First-principles data

r²SCAN+rVV10 run on unpassivated Mo(110) surface, reaction GaMe3 → GaMe2* + Me* (dissociative adsorption), 1.12 nm² surface cell finished: TS bond length of the Ga–C bond that is cleaved = 2.21 Å, lower bound on the size of the imaginary frequency along the reaction coordinate at the TS = 47 cm-1